First-principles data

monoclinic (P21/c) Hf0.5Zr0.5O2 with Ca on 3.12% of the cation sites and compensating vacancies on 1.56% of the O sites (clamped to the polar phase's (001) plane at -1% biaxial strain, in its own lowest orientation, one quasi-random Zr16Hf15CaO63 cell) was studied in r2SCAN meta-GGA (remark: not checked against measurements), where its computed band-gap energy (counting any defect levels) equals 4.30 eV.
Within ωB97M-V//ωB97X-D3(BJ), the gas-phase dissociation GaMeF2⁻ → GaF2 + CH3⁻ (remark: not checked against measurements) is found to have a dissociation energy (T = 0 K) of 4.09 eV.
hexagonal TiB2 (at the r2SCAN equilibrium geometry) was studied in HSE06 + Boltzmann transport with a constant mean free path (remark: the same calculation in r2SCAN missed its lab check), where its effective carrier density derived from the magnitude of the averaged Hall coefficient at 295 K equals 0.341 ×10²² cm⁻³ and its Hall mobility per nanometre of carrier mean free path (T = 295 K) equals 8.37 cm²/(V s).
Within HSE06 hybrid DFT, the N_O defect in melt-quenched amorphous InGaZnO4 (quench rate: 3 K/ps) (O site, originally CN = 3 with r(O–Ga) = 1.84, 1.86 Å and r(O–In) = 2.20 Å) (remark: a learned potential made the glass; not checked against measurements, and a related check on crystals missed; a single hole may be bound too weakly; one site in one model; includes a lasting rearrangement of the glass) is found to have a (0/+) donor level below the conduction band of 1.25 eV and a (0/+) donor level above the valence band of 1.48 eV.
A Ga atom (bonded to 4 O at 1.84 to 1.90 Å) in amorphous oxide with a metal composition of In:Ga:Zn = 3:1:1 (no defects, quench #2) was studied in r2SCAN meta-GGA (remark: such values missed their lab check; a learned potential made the glass), where its nuclear quadrupole coupling constant C_Q of ⁷¹Ga equals -13.6 MHz and its asymmetry parameter of the nuclear quadrupole interaction equals 0.51.
Within optB88-vdW//rev-vdW-DF2, the bimolecular surface reaction of AlH3Cl and RuCl3 adsorbates to RuHCl3 and AlH2Cl adsorbates on the (0001) face of ruthenium (remark: this method puts whole depositions too far uphill) is found to have a surface reaction energy ΔE, each adsorbate in its own cell of -0.19 eV.
the dissociation of adsorbed Hf(N(CH3)2)(NH3) into adsorbed Hf(NH3) and adsorbed N(CH3)2 on Hf/N-terminated HfN(100) was studied in harmonic transition-state theory on r2SCAN+rVV10//rev-vdW-DF2 (remark: the same calculation in rev-vdW-DF2 missed its lab check on barriers; the program warned about an electronic state), where its log10 k_fwd (s⁻¹) at 200 °C equals -0.5, its log10 k_fwd (s⁻¹) at 300 °C equals 1.8, its log10 k_fwd (s⁻¹) at 400 °C equals 3.5 and its log10 k_b (s⁻¹ per site, unit coverages) at 300 °C equals 7.6.
MoO(NH3)(OH)* → MoO(NH2)(OH)* + H* on the Mo/N-terminated β-Mo2N(001) surface was studied in RPBE//rev-vdW-DF2 (remark: this method puts whole depositions too far uphill), where its surface reaction energy ΔE, each adsorbate in its own cell equals -0.06 eV.
Within PBEsol ΔSCF on r2SCAN+rVV10 geometries, a C atom (in C2H5O; bonded to 2 H, O and C) of reacted EtOH (split into C2H5O (on Al) and H (on N)) on clean (10-10)-oriented AlN surface (θ = 1.08 nm⁻²) (remark: not checked against measurements; other products may be lower) is found to have a core-level C 1s binding-energy shift (relative to C bonded to 2 H, O and C in gaseous EtOH) of -1.47 eV.
Within DFT (PBEsol), the band of the antisymmetric Si-N stretch of NH bonded to two Si (mixed with the bend of NH bonded to two Si; one mode per cell) at the reacting site after the step N-H* + Hf(NMe2)4 → N-Hf(NMe2)3* + HNMe2 on β-Si3N4(0001) with NH2 and NH coverages of 6.0 and 6.0 nm⁻² (A_cell = 1.5 nm²) (remark: not checked against measurements; the product may have lower forms) is found to have an IR intensity per cell with the field normal to the surface of 4.8 km/mol.
AA-stacked bilayer 1T-HfS2 (stacking sequence read from the bottom up, capital letters denote anions) was studied in rev-vdW-DF2 (remark: not checked against measurements), where its valence band maximum with respect to the top-surface vacuum level equals -6.492 eV and its conduction band minimum relative to the top vacuum level equals -5.381 eV.
Within r2SCAN ΔSCF, an O atom (neighbours Ga at 1.86 Å (which has 4 O), Ga at 1.98 Å (4 O), Zn at 2.06 Å (4 O), Zn at 2.08 Å (4 O); 3.01 Å from the defect) at an O vacancy (charge 0; the missing O was bonded to 2 Ga and 1 Zn; nearest metals Ga at 1.3 Å, Ga at 1.7 Å, Zn at 2.3 Å, Ga at 3.1 Å and Zn at 3.1 Å) in amorphous oxide with a metal composition of In:Ga:Zn = 1:3:6 (remark: not checked against measurements; a learned potential made the glass) is found to have an O 1s core-level binding energy shift relative to the O average in the defect-free film of 1.26 eV.
Within B2GP-PLYP-D3(BJ)//ωB97X-D3(BJ), the gas-phase dissociative ionization e⁻ + SiH2(OMe) → SiH2⁺ + OCH3 + 2 e⁻ (remark: not checked against measurements) is found to have a minimum energy thermochemically required for the reaction at 0 K of 12.70 eV.
The reaction Al* + 3 F* + HBr(g) → Al vacancy + AlF2Br(g) + HF(g) at a top Al atom (originally bonded to 3 F and 3 O) on fluorinated α-Al2O3(0001), θ(F) = 10.2 nm⁻² (on a reconstructed surface, cell area 1.37 nm²) was studied in ωB97M-V//r2SCAN+rVV10 (remark: r2SCAN+rVV10 missed its lab check on which materials etch; the starting site has a lower form; the surface has many rebuilt forms, and lower ones may exist), where its overall reaction energy, normalized per atom removed equals 4.79 eV.
Within r2SCAN on HSE06 geometries, Mo at the Hf position in monoclinic HfO2 (charge +1, spin 1/2, about C1 symmetry, nucleus: Hf with 7 O at 2.04 to 2.23 Å, 3.41 Å from the atom with the most spin) is found to have a spin density integrated over the atom's Voronoi cell of 0.006 electrons.
Within ωB97M(2)//PBE0-D3(BJ), the gas-phase reaction Hf(N(CH3)2)4 → HfH(N(CH3)2)3 + CH3NCH2 (remark: not checked against measurements) is found to have an enthalpy of reaction at 298 K of 190.0 kJ/mol.